Calculated properties

crystal & space group & method & remark & ratio of bulk modulus to shear modulus & longitudinal acoustic velocity [km s⁻¹] & sound velocity v$_T$ (shear mode) [km s⁻¹] & Debye-averaged speed of sound [km s⁻¹] & Debye temperature θ$_D$ [K] & minimum lattice thermal conductivity κ$_{min}$ [W/(m·K)] \\
\hline
Pd5Bi & C2/m & r2SCAN & metallic, and in good metals electrons carry most of the heat & 4.49 & 4.01 & 1.66 & 1.88 & 221 & 0.63 \\
CoAuZn₂ & P4/mmm, #123 & r2SCAN & metallic, and in good metals electrons carry most of the heat & 2.94 & 4.09 & 1.98 & 2.22 & 276 & 0.78 \\
SrY4Se5 & R-3m & r²SCAN+rVV10 & metallic, and in good metals electrons carry most of the heat & 2.07 & 4.71 & 2.55 & 2.85 & 291 & 0.64 \\
tetragonal Co$_4$PdPt$_5$ & P4/mmm & r2SCAN & metallic, and in good metals electrons carry most of the heat & 2.49 & 4.70 & 2.41 & 2.69 & 335 & 0.92 \\
orthorhombic ScMoO$_4$ & Pbcn & r²SCAN+U & - & 2.17 & 7.78 & 4.16 & 4.64 & 612 & 1.8 \\
orthorhombic Y$_4$Ga$_3$Si & Pmm2 & r2SCAN & metallic, and in good metals electrons carry most of the heat & 1.43 & 5.31 & 3.20 & 3.54 & 369 & 0.80 \\
monoclinic C$_{11}$H$_{14}$N$_2$O$_5$ & P2$_1$ & r²SCAN+rVV10 & - & 1.72 & 3.70 & 2.12 & 2.35 & 339 & 1.0 \\
tetragonal Mg$_2$ZrZn$_3$ & P4/mmm & r2SCAN & metallic, and in good metals electrons carry most of the heat & 1.61 & 4.99 & 2.91 & 3.23 & 370 & 0.89 \\
monoclinic Sc$_2$GeSi & P2$_1$/m & r2SCAN & metallic, and in good metals electrons carry most of the heat & 1.43 & 6.80 & 4.09 & 4.52 & 508 & 1.2 \\
orthorhombic YbCoC$_2$ & Amm2 & r2SCAN & metallic, and in good metals electrons carry most of the heat & 1.59 & 5.58 & 3.26 & 3.62 & 475 & 1.3 \\
monoclinic C$_{10}$H$_4$O$_9$Sr$_2$ & C2/c & r²SCAN+rVV10 & - & 2.55 & 5.64 & 2.86 & 3.21 & 436 & 1.3 \\
monoclinic Pt$_4$CuGa & C2/m & r2SCAN & metallic, and in good metals electrons carry most of the heat & 3.44 & 4.28 & 1.96 & 2.21 & 271 & 0.77 \\